DFT results

[r2SCAN+SOC] Sc3TlC (Pm-3m), holes (remark: The undoped crystal's own electrons and holes change the coefficient by 10 μV/K or more up to 10²⁰ per cm³ at 300 K, up to 10²⁰ at 600 K and up to 10²¹ at 900 K, and the second set's often at heavier doping and lower temperature too. Those values, of which some even have their sign reversed, hang on the overlap, and on giving electrons and holes the same relaxation time. r2SCAN can close a real gap. HSE06 gives these bands no gap): Seebeck coefficient at 900 K and a carrier concentration of 1e+18 cm⁻³ = 7 μV/K, Seebeck coefficient at 900 K and a carrier concentration of 1e+19 cm⁻³ = 10 μV/K, Seebeck coefficient at 900 K and a carrier concentration of 1e+20 cm⁻³ = 33 μV/K, Seebeck coefficient at 900 K and a carrier concentration of 1e+21 cm⁻³ = 118 μV/K
[r2SCAN+SOC] In2Te2Se (Cc), conduction electrons: Seebeck coefficient at 900 K and a carrier concentration of 1e+18 cm⁻³ = -510 μV/K, Seebeck coefficient at 900 K and a carrier concentration of 1e+19 cm⁻³ = -327 μV/K, Seebeck coefficient at 900 K and a carrier concentration of 1e+20 cm⁻³ = -205 μV/K, Seebeck coefficient at 900 K and a carrier concentration of 1e+21 cm⁻³ = -106 μV/K
[HSE06+SOC] ScRuP (P-62m), hole transport: Seebeck coefficient at 900 K and a carrier concentration of 1e+18 cm⁻³ = -4 μV/K, Seebeck coefficient at 900 K and a carrier concentration of 1e+19 cm⁻³ = -4 μV/K, Seebeck coefficient at 900 K and a carrier concentration of 1e+20 cm⁻³ = -4 μV/K, Seebeck coefficient at 900 K and a carrier concentration of 1e+21 cm⁻³ = -5 μV/K
[HSE06+SOC] SrSi2O5 (Cmce), conduction electrons: Seebeck coefficient at 900 K and a carrier concentration of 1e+18 cm⁻³ = -533 μV/K, Seebeck coefficient at 900 K and a carrier concentration of 1e+19 cm⁻³ = -336 μV/K, Seebeck coefficient at 900 K and a carrier concentration of 1e+20 cm⁻³ = -153 μV/K